{"formula": "TlNpO(PO4)", "sg": "C2/c", "xc": "r²SCAN+U", "thallium electric field gradient (Vzz) [×10²¹ V/m²]": -16.4, "electric field gradient asymmetry η at the thallium nucleus": 0.68, "phosphorus electric field gradient (Vzz) [×10²¹ V/m²]": 0.75, "electric field gradient asymmetry η at the phosphorus nucleus": 0.14}
{"formula": "NaAg2TcBr8", "sg": "P2/m, #10", "xc": "r²SCAN+rVV10", "technetium electric field gradient (Vzz) [×10²¹ V/m²]": 3.05, "electric field gradient asymmetry η at the technetium nucleus": 0.37, "Tc quadrupolar coupling magnitude [MHz]": 9.50, "highest-frequency Tc NQR line [MHz]": 1.57}